| Formula | Symmetry | Case | Method | Remark | Result |
|---|---|---|---|---|---|
| TiV2Si | Ama2 | - | r²SCAN | - | cell volume per atom 13.8 Å^3/atom |
| TiVO4 | Aem2 | - | r²SCAN | without LO-TO splitting | ω_max(Γ) 927 cm-1 |
| Nb2VGe2 | P4/mbm | - | r²SCAN | - | shear modulus G 105 GPa; Young's modulus E 262 GPa |
| SrIr2O4 | Pnma | - | r²SCAN | - | calculated density 10.82 g/cc; formation energy with respect to competing phases 143 meV atom⁻¹; cohesive energy Ec 5.29 eV atom⁻¹ |
| RbInAs4 | C2 | (10-1) surface | r2SCAN+rVV10 | - | surface energy per unit area 0.53 J m-2 |
| SiPO3N | P1 | - | an optimally tuned hybrid (PBE-based) | - | offset of the lowest direct gap above the band gap, calculated with the optimally tuned hybrid 0.00 eV; tuned amount of Fock exchange in the short range 35.3 %; second central moment of the Wannier function used in the tuning procedure 2.58 Å² |
| CoAl5Te3O18 | C2/m | (3 1 1) slab, NM calculation | r²SCAN | - | surface energy per unit area 1.57 J m-2 |
| BaSr7Ac8Ga8Ti8O48 | F-43m | gap: own, wavelength: 266, thickness: 500 | r2SCAN with independent particles and PBE0's gap, at 266 nm | - | sub-direct-gap refractive index n(266 nm) 2.27; birefringence at 266 nm (if below the direct band gap) 0.000 |
| LuC | Fm-3m | wavelength: 633, thickness: 10 | r²SCAN | - | color coordinate a* 1; b* 3; CIELAB chroma C*ab 4; solar absorptivity of a planar surface 21 %; visible light transmittance of a film 10 nm thick 54 %; width of the spectral range with hyperbolic behavior 0.00 eV |
| indium sesquiselenide | R3m | temperature: 600, bands: hse06, carriers: holes, doping: 19 | phonons at Γ and the response to a field (r2SCAN) | - | zero-frequency dielectric constant ε(0) given to AMSET 12.0; effective energy of the polar optical phonons 25 meV |
| NiIrO4 | Cmmm | - | Meep, on r2SCAN | - | wire grid polarizer contrast ratio at 193 nm 27.9 dB; pass-axis transmittance of the wire grid at 193 nm 28 % |
| ZnAlON | R3m | - | r²SCAN | - | calculated min. direct gap 2.70 eV |
| Pb2FeRuO6 | R3 | (02-21) slab | r²SCAN | perhaps lowered by a distortion | surface energy per unit area 0.88 J m-2 |
| HgZnTe2 | Pna21 | - | perturbation theory (r2SCAN) | - | ε∞ used in AMSET 9.9 |
| Th3PaC4 | R-3m | spin-orbit: if heavy | Eliashberg theory (on r2SCAN's linear response, with PBEsol's spin-orbit correction) | - | ξ0 (clean limit, r2SCAN + any SOC correction) 129 nm; superconducting gap variation across the Fermi surface (r2SCAN, SOC-corrected where applicable) 18 %; r2SCAN λ⟨ω²⟩ with spin-orbit correction where applied 592 meV² |
| CaBeGe | P4/nmm | - | r²SCAN | - | calculated band gap Eg 0.00 eV |
| PtSnSe | Pbca | - | r2SCAN+rVV10 | - | shear modulus G 58 GPa; Young's modulus E 148 GPa |
| Ag2HgCd2 | I4/mmm | - | r2SCAN+rVV10 | - | magnetic moment per atom 0.00 μB/atom |
| trifluoroamine oxide | P63mc | - | r2SCAN+rVV10 | - | bulk modulus 7 GPa |
| Li3SnGe2 | Cmmm | - | r²SCAN | - | ratio of the second-largest to the largest principal plasma energy 1; solar absorptivity of a planar surface 14 %; visible light transmittance of a film 10 nm thick 33 %; plasmonic FOM (−Re ε/Im ε) at 633 nm 3.13; reflectivity at 633 nm 90 %; absolute reflectance anisotropy between polarizations at 633 nm 2 points |
| Ni2Al3Ge | Pn-3m | (2 2 1) slab, NM calculation | r²SCAN | - | surface energy per unit area 1.61 J m-2 |
| Sc3Re2GeB2 | I4cm | - | r²SCAN | - | calculated density 8.79 g/cc; formation energy with respect to competing phases 306 meV atom⁻¹; cohesive energy Ec 5.85 eV atom⁻¹; electronic density of states at the Fermi level N(EF) 0.56 per eV per atom |
| Cu4Ge11Te13 | Cm | (1 0 4) slab | r²SCAN | perhaps lowered by a distortion | surface energy per unit area 0.26 J m-2 |
| PbLaInTe3 | Imm2 | - | HSE06 | - | calculated band gap Eg 0.88 eV |
| MgAlAsSe | R3m | temperature: 300, grain: 20 | r²SCAN | - | c-axis phonon thermal conductivity κph at T = 300 K (Boltzmann transport equation, r²SCAN meta-GGA) 22.67 W/m·K |
| PtGeO4 | Fdd2 | - | r²SCAN | - | cell volume per atom 10.1 Å^3/atom |
| ScCo2In | Fm-3m | (110) surface | r²SCAN | - | vacuum work function 4.26 eV |
| BeSiP2 | Pna21 | - | r²SCAN | - | formation energy from the elements -0.45 eV atom⁻¹ |
| ScGaAl2 | P4/mmm | spin-orbit: if heavy | r²SCAN | - | phonon-limited resistivity at 300 K along the most conductive direction (r2SCAN, with any spin-orbit correction) 7.10 μΩ-cm; ratio of worst-direction to best-direction resistivity in r2SCAN, after any SOC correction 1.12; electrical resistivity due to phonon scattering at 77 K in the Ziman approximation, using r2SCAN with any correction for spin-orbit interaction 0.77 μΩ-cm; r2SCAN phonon-limited temperature coefficient of resistivity α at 300 K with any correction for spin-orbit coupling 0.393 % per K; electron transport relaxation time τtr at 300 K (Drude model, r2SCAN, incl. any SOC correction) 17.6 fs; ħω_p (r2SCAN, incl. any SOC correction) 6.02 eV |
| LiBeSb | R3m | (11-20) slab | r2SCAN+rVV10 | - | surface energy per unit area 0.89 J m-2 |
| HfTaNi | P4/mbm | (111) surface, no spin | r²SCAN | - | vacuum work function 4.00 eV |
| TaIrAl | Cmcm | (1 1 3) slab | r²SCAN | - | surface energy per unit area 2.32 J m-2 |